First-principles data

compound & system & method & remark & O 1s binding energy shift in the initial-state approximation, relative to the O mean in the pristine film [eV] & initial-state contribution to the O 1s binding energy shift, referenced to the same atom with no defect present [eV] \\
\hline
amorphous In-Ga-Zn-O (In:Ga:Zn = 1:3:6) & O atom (bonded to 1 Ga and 2 Zn; 2.85 Å from the defect) (the lower in shift of 2 such) at interstitial H (charge -1; as H on metal; nearest metals Zn at 1.6 Å, Zn at 1.9 Å, Zn at 2.7 Å, Ga at 2.9 Å and Zn at 3.3 Å) & r2SCAN & not checked against measurements; a learned potential made the glass; usually not the lowest form at this charge; includes a lasting rearrangement of the glass; without the cell's charged background, about 0.2 eV higher per unit of positive charge; with the core hole its sign may differ & -0.35 & -0.02 \\
amorphous In-Ga-Zn-O (In:Ga:Zn = 3:2:1) & O atom (bonded to 2 In and 1 Ga; 2.31 Å from the defect) at interstitial H (charge -1; as a hydroxyl; nearest metals Ga at 2.6 Å, Ga at 2.6 Å, In at 2.6 Å, Ga at 2.6 Å and In at 2.7 Å) & r2SCAN & not checked against measurements; a learned potential made the glass; it may ionize in a larger cell; metals trap two of the electrons, and in HSE06 such forms are almost never as stable as charge +1; without the cell's charged background, about 0.2 eV higher per unit of positive charge; with the core hole its sign may differ & -0.30 & -0.08 \\
amorphous In-Ga-Zn-O (In:Ga:Zn = 1:2:1) & O atom (bonded to 3 Ga; 3.06 Å from the defect) at an O vacancy holding one H (charge -1; as H on metal; the missing O was bonded to 1 In and 2 Ga; nearest metals Ga at 1.7 Å, Ga at 2.1 Å, Ga at 2.5 Å, In at 3.2 Å and In at 3.4 Å) & r2SCAN & not checked against measurements; a learned potential made the glass; metals trap two of the electrons, and in HSE06 such forms are almost never as stable as charge +1; includes a lasting rearrangement of the glass; without the cell's charged background, about 0.2 eV higher per unit of positive charge; with the core hole its sign may differ & 0.00 & 0.05 \\
a-In-Zn-O (cation ratio In:Zn = 1:1) & O atom (bonded to 1 In and 2 Zn; 1.90 Å from the defect) at interstitial H (charge +1; as a hydroxyl; nearest metals Zn at 2.3 Å, Zn at 2.3 Å, Zn at 2.6 Å, Zn at 2.9 Å and In at 3.0 Å) & r2SCAN & not checked against measurements; a learned potential made the glass; without the cell's charged background, about 0.2 eV higher per unit of positive charge; with the core hole its sign may differ & 0.07 & 0.22 \\
a-Ga-Zn-O (cation ratio Ga:Zn = 1:1) & O atom (bonded to 2 Ga and 1 Zn; 2.99 Å from the defect) at an O vacancy holding one H (charge +1; as H on metal; the missing O was bonded to 2 Ga and 2 Zn; nearest metals Ga at 1.8 Å, Ga at 2.1 Å, Zn at 2.4 Å, Zn at 2.4 Å and Zn at 3.5 Å) & r2SCAN & not checked against measurements; a learned potential made the glass; without the cell's charged background, about 0.2 eV higher per unit of positive charge; with the core hole its sign may differ & 0.06 & -0.06 \\
amorphous In-Ga-Zn-O (In:Ga:Zn = 10:1:1) & O atom (bonded to 3 In and 1 Zn; 3.37 Å from the defect) at an O vacancy (charge 0; the missing O was bonded to 3 In and 1 Zn; nearest metals In at 2.1 Å, In at 2.1 Å, Zn at 2.6 Å, In at 2.9 Å and Zn at 3.7 Å) & r2SCAN & not checked against measurements; a learned potential made the glass; with the core hole its sign may differ & -0.05 & -0.28 \\
amorphous Ga-Zn oxide (Ga:Zn = 1:5) & O atom (bonded to 1 Ga and 3 Zn; 2.59 Å from the defect) at an O vacancy (charge +2; the missing O was bonded to 1 Ga and 2 Zn; nearest metals Zn at 2.0 Å, Zn at 2.7 Å, Ga at 2.7 Å, Zn at 2.8 Å and Zn at 3.0 Å) & r2SCAN & not checked against measurements; a learned potential made the glass; includes a lasting rearrangement of the glass; without the cell's charged background, about 0.2 eV higher per unit of positive charge; with the core hole its sign may differ & 0.30 & 0.37 \\
amorphous In-Ga-Zn-O (In:Ga:Zn = 5:1:3) & O atom (bonded to 4 In; 3.20 Å from the defect) at interstitial H (charge -1; as a hydroxyl; nearest metals In at 2.5 Å, In at 2.6 Å, In at 2.6 Å, Ga at 2.7 Å and Zn at 3.0 Å) & r2SCAN & not checked against measurements; a learned potential made the glass; it may ionize in a larger cell; metals trap two of the electrons, and in HSE06 such forms are almost never as stable as charge +1; without the cell's charged background, about 0.2 eV higher per unit of positive charge; with the core hole its sign may differ & 0.63 & 0.33 \\
a-InGaZnO$_4$ obtained at a quenching rate of 3 K ps⁻¹ & O atom (bonded to 2 Ga and 2 Zn; to 1 Ga and 2 Zn without the defect; 2.81 Å from the defect) at an O vacancy holding two H (charge +2; as one H on metal and a hydroxyl; the missing O was bonded to 2 In and 2 Zn; nearest metals In at 2.1 Å, In at 2.1 Å, Zn at 2.2 Å, Zn at 2.5 Å and Ga at 3.4 Å) & r2SCAN & not checked against measurements; a learned potential made the glass; without the cell's charged background, about 0.2 eV higher per unit of positive charge; with the core hole its sign may differ & 0.26 & 0.48 \\
amorphous In-Ga-Zn-O (In:Ga:Zn = 2:1:1) & O atom (bonded to 1 In, 1 Ga and 1 Zn; 3.23 Å from the defect) at interstitial H (charge -1; as H on metal; nearest metals In at 1.8 Å, In at 1.9 Å, Zn at 2.7 Å, Zn at 3.0 Å and In at 3.2 Å) & r2SCAN & not checked against measurements; a learned potential made the glass; usually not the lowest form at this charge; without the cell's charged background, about 0.2 eV higher per unit of positive charge; with the core hole its sign may differ & -0.40 & 0.05 \\
amorphous In-Ga-Zn oxide (In:Ga:Zn = 4:2:3) & O atom (bonded to 1 In, 1 Ga and 1 Zn; to 2 In, 1 Ga and 1 Zn without the defect; 2.59 Å from the defect) at an O vacancy (charge +2; the missing O was bonded to 4 In; nearest metals In at 2.3 Å, In at 2.5 Å, In at 2.6 Å, Zn at 3.2 Å and In at 3.4 Å) & r2SCAN & not checked against measurements; a learned potential made the glass; without the cell's charged background, about 0.2 eV higher per unit of positive charge; with the core hole its sign may differ & -0.07 & -0.36 \\
a-In-Zn-O (cation ratio In:Zn = 1:2) & O atom (bonded to 4 Zn; 2.91 Å from the defect) at an O vacancy holding two H (charge 0; as two H on metals; the missing O was bonded to 1 In and 3 Zn; nearest metals Zn at 1.8 Å, In at 1.8 Å, Zn at 2.2 Å, Zn at 2.7 Å and In at 3.2 Å) & r2SCAN & not checked against measurements; a learned potential made the glass; with the core hole its sign may differ & -0.09 & -0.28 \\
a-In-Ga-O (cation ratio In:Ga = 1:1) & O atom (of a hydroxyl; neighbours Ga at 1.99 Å (which has 5 O), In at 2.29 Å (6 O); H at 0.971 Å; 0.97 Å from the defect) at interstitial H (charge -1; as a hydroxyl; nearest metals Ga at 2.4 Å, In at 2.5 Å, In at 2.6 Å, Ga at 3.1 Å and In at 3.2 Å) & r2SCAN & not checked against measurements; a learned potential made the glass; metals trap two of the electrons, and in HSE06 such forms are almost never as stable as charge +1; includes a lasting rearrangement of the glass; without the cell's charged background, about 0.2 eV higher per unit of positive charge; with the core hole its sign may differ & 0.11 & 0.41 \\
a-Ga-Zn-O (cation ratio Ga:Zn = 2:1) & O atom (bonded to 3 Ga; 3.63 Å from the defect) at interstitial H (charge -1; as H on metal; nearest metals Ga at 1.5 Å, Zn at 2.4 Å, Ga at 2.5 Å, Ga at 2.9 Å and Ga at 3.3 Å) & r2SCAN & not checked against measurements; a learned potential made the glass; usually not the lowest form at this charge; without the cell's charged background, about 0.2 eV higher per unit of positive charge; with the core hole its sign may differ & 0.01 & -0.28 \\
amorphous In-Zn oxide (In:Zn = 5:1) & O atom (bonded to 2 In and 1 Zn; 2.63 Å from the defect) at an O vacancy holding one H (charge +1; as H on metal; the missing O was bonded to 3 In; nearest metals In at 2.0 Å, In at 2.0 Å, In at 2.2 Å, Zn at 3.3 Å and In at 3.6 Å) & r2SCAN & not checked against measurements; a learned potential made the glass; without the cell's charged background, about 0.2 eV higher per unit of positive charge; with the core hole its sign may differ & -0.57 & 0.26 \\
amorphous In-Ga-Zn-O (In:Ga:Zn = 1:4:1) & O atom (bonded to 1 In and 2 Ga; 3.49 Å from the defect) at an O vacancy holding one H (charge +1; as H on metal; the missing O was bonded to 1 In and 2 Ga; nearest metals Ga at 1.8 Å, Ga at 1.9 Å, In at 2.4 Å, Ga at 3.2 Å and Ga at 3.5 Å) & r2SCAN & not checked against measurements; a learned potential made the glass; without the cell's charged background, about 0.2 eV higher per unit of positive charge; with the core hole its sign may differ & 0.49 & 0.11 \\
a-In-Ga-O (cation ratio In:Ga = 2:1) & O atom (bonded to 3 In and 1 Ga; 3.77 Å from the defect) at an O vacancy (charge 0; the missing O was bonded to 3 In and 1 Ga; nearest metals In at 2.0 Å, In at 2.1 Å, In at 2.1 Å, Ga at 2.3 Å and Ga at 4.0 Å) & r2SCAN & not checked against measurements; a learned potential made the glass; it may ionize in a larger cell; with the core hole its sign may differ & -0.12 & -0.11 \\
amorphous In-Ga-Zn-O (In:Ga:Zn = 2:3:1) & O atom (bonded to 2 In and 1 Ga; 3.62 Å from the defect) at interstitial H (charge -1; as a hydroxyl; nearest metals Zn at 2.3 Å, Zn at 2.4 Å, Ga at 2.5 Å, Ga at 2.6 Å and Zn at 2.7 Å) & r2SCAN & not checked against measurements; a learned potential made the glass; metals trap two of the electrons, and in HSE06 such forms are almost never as stable as charge +1; without the cell's charged background, about 0.2 eV higher per unit of positive charge; with the core hole its sign may differ & -0.21 & -0.03 \\
amorphous In-Ga-Zn oxide (In:Ga:Zn = 4:1:1) & O atom (bonded to 2 In and 1 Ga; 2.85 Å from the defect) at an O vacancy holding two H (charge +2; as one H on metal and a hydroxyl; the missing O was bonded to 3 In and 1 Zn; nearest metals In at 2.1 Å, In at 2.3 Å, Zn at 2.3 Å, In at 2.6 Å and Ga at 3.3 Å) & r2SCAN & not checked against measurements; a learned potential made the glass; without the cell's charged background, about 0.2 eV higher per unit of positive charge; with the core hole its sign may differ & -0.30 & 0.26 \\
amorphous In-Ga-Zn oxide (In:Ga:Zn = 5:1:6) & O atom (bonded to 2 In and 3 Zn; to 1 In and 3 Zn without the defect; 3.85 Å from the defect) at interstitial H (charge +1; as a hydroxyl; nearest metals Zn at 2.5 Å, Zn at 2.5 Å, Zn at 2.5 Å, Zn at 2.6 Å and Zn at 2.8 Å) & r2SCAN & not checked against measurements; a learned potential made the glass; includes a lasting rearrangement of the glass; without the cell's charged background, about 0.2 eV higher per unit of positive charge; with the core hole its sign may differ & -0.16 & 0.10 \\
a-In-Ga-O (cation ratio In:Ga = 1:5) & O atom (bonded to 2 In and 1 Ga; 2.92 Å from the defect) at an O vacancy (charge 0; the missing O was bonded to 2 In and 2 Ga; nearest metals Ga at 1.0 Å, Ga at 2.2 Å, In at 2.2 Å, In at 2.8 Å and Ga at 3.2 Å) & r2SCAN & not checked against measurements; a learned potential made the glass; with the core hole its sign may differ & -0.61 & 0.03 \\
a-In-Zn-O (cation ratio In:Zn = 1:5) & O atom (bonded to 1 In and 3 Zn; 3.56 Å from the defect) at an O vacancy (charge +2; the missing O was bonded to 3 In and 1 Zn; nearest metals In at 2.3 Å, In at 2.4 Å, In at 2.7 Å, Zn at 2.8 Å and Zn at 3.2 Å) & r2SCAN & not checked against measurements; a learned potential made the glass; without the cell's charged background, about 0.2 eV higher per unit of positive charge; with the core hole its sign may differ & 0.98 & 0.23 \\
amorphous In-Ga-Zn-O (In:Ga:Zn = 1:3:2) & O atom (bonded to 2 Ga and 2 Zn; 3.32 Å from the defect) at an O vacancy (charge +2; the missing O was bonded to 1 In, 1 Ga and 2 Zn; nearest metals Ga at 2.0 Å, Zn at 2.1 Å, Zn at 2.5 Å, In at 2.7 Å and Ga at 3.5 Å) & r2SCAN & not checked against measurements; a learned potential made the glass; includes a lasting rearrangement of the glass; without the cell's charged background, about 0.2 eV higher per unit of positive charge; with the core hole its sign may differ & 0.13 & 0.21 \\
a-In-Ga-O (cation ratio In:Ga = 1:2) & O atom (bonded to 3 In; 2.79 Å from the defect) at interstitial H (charge +1; as a hydroxyl; nearest metals In at 2.5 Å, In at 2.5 Å, In at 2.7 Å, Ga at 2.7 Å and Ga at 2.7 Å) & r2SCAN & not checked against measurements; a learned potential made the glass; without the cell's charged background, about 0.2 eV higher per unit of positive charge; with the core hole its sign may differ & -0.72 & 0.09 \\